Calculated properties

## V3O5F3 in #9
r²SCAN+U results
electron DOS effective mass: 3.9 m₀
N_c at 300 K: 1.9e+20 cm^-3
energy separation to the next conduction band of the same spin: 0.10 eV
energy distance to the bottom of the conduction band of opposite spin: 0.56 eV
m_h: 5.0 m₀
m*_DOS,h: 7.8 m₀

## MoFrF6 in #71
r²SCAN+U results
electron DOS effective mass: 18 m₀
N_c at 300 K: 1.9e+21 cm^-3
energy separation to the next conduction band of the same spin: 0.00 eV
energy distance to the bottom of the conduction band of opposite spin: 0.53 eV
m*_DOS,h: 22 m₀
300 K effective density of valence-band states N_V: 2.7e+21 cm^-3

## LuRbCs2F6 in #225
r²SCAN results
electron DOS effective mass: 0.47 m₀
N_c at 300 K: 8.1e+18 cm^-3
energy of the next conduction band above the lowest one: 1.22 eV
m_h: 27 m₀
energy separation between the two highest valence bands: 0.00 eV

## HoSF in P4/nmm
r²SCAN results
electron DOS effective mass: 0.43 m₀
N_c at 300 K: 7.1e+18 cm^-3
energy of the next conduction band above the lowest one: 1.62 eV
m_h: 0.66 m₀
m*_DOS,h: 1.8 m₀
300 K effective density of valence-band states N_V: 6.1e+19 cm^-3

## YCe2Na3S6 in #12
r²SCAN results
electron DOS effective mass: 2.4 m₀
N_c at 300 K: 9.2e+19 cm^-3
energy separation to the next conduction band of the same spin: 0.00 eV
energy distance to the bottom of the conduction band of opposite spin: 0.13 eV
m_h: 45 m₀
m*_DOS,h: 14 m₀

## Li2Fe2O9P2F in #1
r²SCAN+U results
electron DOS effective mass: 14 m₀
N_c at 300 K: 1.3e+21 cm^-3
energy separation to the next conduction band of the same spin: 1.50 eV
m_h: 9.0 m₀
m*_DOS,h: 8.3 m₀
300 K effective density of valence-band states N_V: 6e+20 cm^-3

## monoclinic W3Gd2O12
r²SCAN results
electron DOS effective mass: 1.4 m₀
N_c at 300 K: 4.2e+19 cm^-3
energy separation to the next conduction band of the same spin: 0.06 eV
energy distance to the bottom of the conduction band of opposite spin: 0.10 eV
m_h: 6.2 m₀
m*_DOS,h: 7.3 m₀

## BaFeOsO6 in P312
r²SCAN+U results
electron DOS effective mass: 3.7 m₀
N_c at 300 K: 1.8e+20 cm^-3
energy separation to the next conduction band of the same spin: 0.54 eV
m_h: 6.0 m₀
m*_DOS,h: 7.2 m₀
300 K effective density of valence-band states N_V: 4.9e+20 cm^-3

## Bi2HgK2Cs2 in #166
r²SCAN+rVV10 results
electron DOS effective mass: 0.24 m₀
N_c at 300 K: 3e+18 cm^-3
energy of the next conduction band above the lowest one: 1.16 eV
m_h: 1.6 m₀
m*_DOS,h: 3.5 m₀
300 K effective density of valence-band states N_V: 1.7e+20 cm^-3

## Cr2LaSr3O8 in #38
r²SCAN+U results
electron DOS effective mass: 8.8 m₀
N_c at 300 K: 6.6e+20 cm^-3
energy separation to the next conduction band of the same spin: 1.79 eV
m_h: 2.7 m₀
m*_DOS,h: 8.0 m₀
300 K effective density of valence-band states N_V: 5.7e+20 cm^-3

## PuIn2AuO8 in #12
r²SCAN results
electron DOS effective mass: 7.6 m₀
N_c at 300 K: 5.3e+20 cm^-3
energy separation to the next conduction band of the same spin: 0.08 eV
m_h: 3.6 m₀
m*_DOS,h: 5.6 m₀
300 K effective density of valence-band states N_V: 3.3e+20 cm^-3

## PuY2Tl3S6 in #12
r²SCAN+rVV10 results
electron DOS effective mass: 13 m₀
N_c at 300 K: 1.2e+21 cm^-3
energy separation to the next conduction band of the same spin: 0.03 eV
m*_DOS,h: 17 m₀
300 K effective density of valence-band states N_V: 1.8e+21 cm^-3
VB1–VB2 splitting in the spin channel of the VBM: 0.11 eV